DFT results

crystal	symmetry	theory	remark	result	expt.
hexagonal Zr2V3Ni	P63/mmc	r2SCAN meta-GGA	-	mean atomic volume 15.9 Å³ per atom	-
tetragonal BaCu2O2	I41/amd	a model fitted to full electron-phonon transport (PBEsol, on bands fitted to HSE06's)	-	highest direction-averaged electron power factor (PF), modelled by a fit to full matrix elements 2.6 μW/(cm K²)	-
orthorhombic YAlGeO5	Pbam	r²SCAN with independent particles and HSE06's gap	-	Vd 57.4; polarization-dependent absorption edge shift 0.24 eV; electronic contribution to the relative permittivity at the independent-particle level 3.43; photovoltaic efficiency limit for an absorber thickness of 500 nm 0.0 %; abs. coeff. (589 nm) 0.00 per μm	-
orthorhombic CuBe2	Fddd	r2SCAN meta-GGA	-	current spin polarization (I_maj − I_min)/(I_maj + I_min) 0.00 %; ωp,min over all directions 7.05 eV; ħω_p (largest principal component) 8.85 eV; ρλ 8.6 10⁻¹⁶ Ω m²; resistivity × electron MFP, best axis 7.4 10⁻¹⁶ Ω m²; worst-axis ρλ product 11.2 10⁻¹⁶ Ω m²	-
tetragonal CaFeO2	P-421m	Boltzmann equation in r²SCAN	without scattering by spins	highest-to-lowest directional ratio of lattice thermal conductivity κl at 300 K obtained by solving the BTE with r2SCAN force constants 1.64; lowest principal lattice thermal conductivity at 300 K from the phonon Boltzmann equation with r2SCAN force constants 4.88 W/mK; average lattice thermal conductivity at 300 K (r2SCAN) 6.98 W/mK	-
kesterite Ag2ZnGeS4	-	r2SCAN meta-GGA	-	ρ 4.66 g/cm3; formation energy ΔEcp relative to the most competing phases -14 meV atom⁻¹; cohesive energy 3.35 eV per atom	Ag2ZnGeS4 (tetragonal): density 4.6799 g/cm³ (calculated from X-ray cell)
Cu6CrO8Br	Fm-3m	r²SCAN, with a whole hole	-	σ_abs at the first O K-edge XAS peak (FCH) 0.901 Mb	-
monoclinic Ra2Mn(OH)6	P21/c	r²SCAN+U	without LO-TO splitting	ω_max(Γ) 3723 1/cm	-
cubic GaTa4Te4Se4	F-43m	r2SCAN meta-GGA	-	ΔEf -0.69 eV per atom	-
brizziite (sodium metaantimonate)	-	r²SCAN+rVV10	-	a-axis lattice thermal conductivity at 300 K (r2SCAN, phonon BTE) 12.72 W/mK; κph(300 K) parallel to b from the Peierls–Boltzmann equation at the r²SCAN level 12.72 W/mK; κph ∥ c (300 K, BTE, r2SCAN) 3.35 W/mK; phonon mean free path at which the normalized cumulative κL reaches 0.5 (BTE with r2SCAN, T = 300 K) 44.2 nm; direction-averaged phonon thermal conductivity of the isotopically pure crystal at 300 K from the Boltzmann transport equation with r2SCAN 9.63 W/mK; proportion of heat-carrying phonon scattering due to four-phonon interactions in an r2SCAN BTE calculation at 300 K 7.0 %	-
Cu2ZnSiSe3S	Cm	HSE06, on the structure from r²SCANh	-	electronic contribution to the relative permittivity at the HSE06 level 6.79	-
orthorhombic TaCoNi2	Amm2	r2SCAN meta-GGA	-	ΔEf -0.26 eV per atom	-